{"formula": "In₂Ga₃P₃TeSe₂", "sg": "Pmm2", "xc": "MACE-MPA-0 (machine-learned potential)", "shear modulus (VRH average) [GPa]": 23.67, "polycrystalline Young's modulus (Hill) [GPa]": 60.91, "highest Gamma-point phonon wavenumber of the calculated cell [1/cm]": 340.3, "E_mix (ref. In₂Ga₃P₃Se₃ and In₂Ga₃P₃Te₃, both Pmm2) [meV per atom]": -11.41, "Poisson's ratio (Hill)": 0.287, "longitudinal sound velocity vl (polycrystalline) [km s⁻¹]": 4.077}
{"formula": "MoAs", "sg": "P-6m2", "case": "-3% uniaxial strain along [0001], other dimensions held", "xc": "PBEsol+DMFT", "maximum PM-phase persistent d-shell moment [μB]": 0.073, "largest instantaneous d-electron local moment [μB]": 1.737, "effective mass enhancement": 1.109}
{"formula": "potassium gold arsenide (K₅AuAs₂)", "sg": "R-3m", "xc": "PBEsol", "electron effective mass [mₑ]": 0.22}
{"formula": "Ta-Nb-Mn compound Ta₂Nb₃Mn", "sg": "R-3m", "xc": "MACE-MPA-0 (machine-learned potential)", "minimum optical phonon frequency ω_min at the Γ point (imaginary modes negative) [1/cm]": 99.49}
{"formula": "strontium gold phosphide (SrAuP)", "sg": "P-6m2", "xc": "BEEF-vdW", "DOS near EF (about ±0.2 eV) [states/eV per atom]": 0.097}
{"formula": "potassium yttrium telluride (KYTe₂)", "sg": "P-3m1", "xc": "TPSSh", "theoretical direct band gap [eV]": 2.541}
{"formula": "YAu", "sg": "Cmcm", "xc": "r2SCAN", "room-temperature resistivity [μΩ-cm]": 29.5}
{"formula": "La₄S₂TeSeH₄", "sg": "C2/m", "case": "biaxial ε∥ = +0.8%, (001) plane", "xc": "PET-MAD-S 1.6 (machine-learned potential)", "strain energy [meV per atom]": 1.204, "mean in-plane stress (negative in compression) [GPa]": 1.163}